thermal ALD process for NiSi with Ni(CH2CHCH2)2 as the first precursor and SiH2I2 as the second reactant on Ni- and Si-co-terminated NiSi(111), doses: 10 Pa for 2 s then 100 Pa for 10 s, with 5 s purges by a mean-field microkinetic model on rev-vdW-DF2 (worse than guessing on published processes) (remark: this model missed its lab check; growth from the precursor alone may be false; the model has no sink for the precursor's carbon, so any that stays limits growth; some by-products' volatility is assumed; self-limited growth, off the film's composition, with solid C favoured) → net Ni gain per ALD cycle at a substrate temperature of 300 °C 3.5 atoms/nm², net Si gain per ALD cycle at a substrate temperature of 300 °C 7.0 atoms/nm²
NiSi2 growth by thermal ALD on silicon-terminated NiSi2(111) from nickel N,N'-dimethylacetamidinate, Ni(Me-amd)2, then SiHCl3 and finally H2, doses: 10 Pa for 2 s then 100 Pa for 10 s then 100 Pa for 10 s, with 5 s purges, Me-amd: N,N'-dimethylacetamidinate by a mean-field microkinetic model on optB88-vdW//rev-vdW-DF2 (worse than guessing on published processes) (remark: this model missed its lab check; growth from the precursor alone may be false; the precursor already loosens a ligand as it lands; the model has no sink for the precursor's carbon, so any that stays limits growth; saturation is unsure, as dense layers rebuild the surface; self-limited growth, off the film's composition, with solid C favoured) → net Ni gain per ALD cycle at a substrate temperature of 300 °C 1.3 atoms/nm², net Si gain per ALD cycle at a substrate temperature of 300 °C 0.20 atoms/nm²
thermal ALD of Ni2Si on Ni-terminated δ-Ni2Si(100) (axes b < a < c) from Ni(EtCp)2, then SiH4, doses: 10 Pa for 2 s then 100 Pa for 10 s, with 5 s purges by a mean-field microkinetic model on RPBE//rev-vdW-DF2 (worse than guessing on published processes) (remark: this model missed its lab check; growth from the precursor alone may be false; the model has no sink for the precursor's carbon, so any that stays limits growth; saturation is unsure, as dense layers rebuild the surface; no growth of Ni2Si; that may be false, as this functional puts deposition too far uphill) → net Ni gain per ALD cycle at a substrate temperature of 400 °C 0.00 atoms/nm², net Si gain per ALD cycle at a substrate temperature of 400 °C 0.00 atoms/nm²